Calculated properties

r2SCAN gives Y₂ThSiON₄(1 0 1) surface (I4/mcm) (remark: may be polar) a surface formation energy of 2.54 J m⁻².
r2SCAN predicts that the (1 1 1) surface of cesium calcium chloride (Cs₂CaCl₄) (Pbam) has a surface formation energy of 0.18 J m⁻².
r2SCAN gives the (022̄1) surface of Sc-Ni compound ScNi₃ (R3̄m) a surface formation energy of 2.11 J m⁻².
r2SCAN+rVV10 predicts that the (1 1 0) surface of indium gallium arsenide (In₄GaAs₅) (I4̄) has a surface formation energy of 0.88 J m⁻².
r2SCAN predicts that the (0001) surface of ScRhTe (P63mc) (remark: perhaps lowered by a distortion) has a surface formation energy of 0.79 J m⁻².
r2SCAN+rVV10 predicts that Bi₂B₃Br₃(1 0 2) surface (P1) (remark: perhaps lowered by a distortion) has a surface formation energy of 0.19 J m⁻².
r2SCAN gives B2 TiTc(1 1 1) surface a surface formation energy of 2.88 J m⁻².
r2SCAN predicts that the (1 0 1) surface of Zr-Sn compound Zr₂Sn (Pnma) has a surface formation energy of 1.44 J m⁻².
r2SCAN predicts that the (0 0 1) surface of Pd-Cu-Be-Pb compound Pd₂Cu₈Be₉Pb (P4/nmm) has a surface formation energy of 0.25 J m⁻².
r2SCAN predicts that the (1 1 2) surface of cadmium zinc fluoride (CdZnF₄) (I4₁/a) has a surface formation energy of 0.57 J m⁻².
r2SCAN+U gives the (101̄0) surface of VO₂F (vanadium dioxyfluoride) (P3₁21) (remark: may be polar) a surface formation energy of 0.53 J m⁻².
r2SCAN+rVV10 predicts that CuHgZnBeAlTe₅(1 0 1̄) surface (C2) has a surface formation energy of 0.46 J m⁻².
r2SCAN+U+rVV10 gives the (01-12) surface of CuTcO4 (P3121) a surface formation energy of 0.26 J m⁻².
r2SCAN predicts that the (112̄0) surface of mäkinenite (nickel selenide) has a surface formation energy of 0.57 J m⁻².
PBEsol gives the (1 0 0) surface of SrSc₂O₄ (strontium scandate) (Fd3̄m) a surface formation energy of 0.82 J m⁻².
r2SCAN predicts that the (110) surface of ZrAl2Ge (I4/mmm) has a surface formation energy of 1.29 J m⁻².
r2SCAN+rVV10 predicts that Li₂Mg₂Hg₃Al₂S₉(0 0 1) surface (P1) has a surface formation energy of 0.68 J m⁻².
r2SCAN gives the (10-1) surface of Mg2Zn22S23 (Pm) a surface formation energy of 0.64 J m⁻².
r2SCAN+U predicts that the (010) surface of HfTiO4 (P2/c) has a surface formation energy of 1.38 J m⁻².
r2SCAN gives the (110) surface of Ta3IrGe2C (Fd-3m) a surface formation energy of 1.84 J m⁻².
r2SCAN gives the (112) surface of ZnAu2GeO4 (I-42d) a surface formation energy of 0.78 J m⁻².
r2SCAN predicts that the (111) surface of Rb2NaYH6 (Fm-3m) has a surface formation energy of 0.34 J m⁻².
r2SCAN gives Y₂BeB₂O₇(1 0 1) surface (P4̄2₁m) a surface formation energy of 1.27 J m⁻².
r2SCAN+rVV10 predicts that the (101̄4) surface of scandium zirconium nitride (Sc₅ZrN₄) (P3̄m1) has a surface formation energy of 1.53 J m⁻².
r2SCAN predicts that the (0 1 0) surface of silver scandium tin selenide (AgScSnSe₄) (Imma) has a surface formation energy of 0.40 J m⁻².
r2SCAN gives the (0001) surface of titanium tantalum mercury carbide (Ti₂Ta₃Hg₂C₄) (P3̄m1) a surface formation energy of 0.89 J m⁻².
r2SCAN+rVV10 gives the (1 0 0) surface of radium gallium selenide (Ra₂Ga₂Se₅) (Pbca) a surface formation energy of 0.45 J m⁻².
r2SCAN predicts that the (1 0 0) surface of Ta-Ir compound TaIr₇ (P4/mmm) has a surface formation energy of 3.33 J m⁻².
r2SCAN gives TiGeO₄(0 2 1) surface (P2/c) a surface formation energy of 1.16 J m⁻².
r2SCAN predicts that the (201) surface of PrNi4Ru (Cmmm) has a surface formation energy of 1.89 J m⁻².
r2SCAN+rVV10 gives the (0001) surface of CaRh(OH)Te2 (P3m1) a surface formation energy of 0.74 J m⁻².
r2SCAN predicts that the (1 0 2) surface of indium aluminum phosphide (InAl₃P₄) (I4̄2m) has a surface formation energy of 0.95 J m⁻².